First-principles data

ωB97X predicts that SrGaPO (space group P3m1) (on the lattice of BaGaPO) has a calculated E$_{g}$ (direct) of 6.602 eV.
evGW@r2SCAN gives Be2CdSSe2 (space group Cmc21) a calculated E$_{g}$ (direct) of 4.336 eV.
r2SCAN+D3(BJ) gives Mg$_{2}$ZnN$_{2}$ (space group I4/mmm) a calculated E$_{g}$ (direct) of 0.800 eV.
TASK gives Ag$_{4}$TeS$_{7}$ (space group P1) (+3.6% equibiaxial strain in (001), other strain components zero) a calculated E$_{g}$ (direct) of 2.131 eV.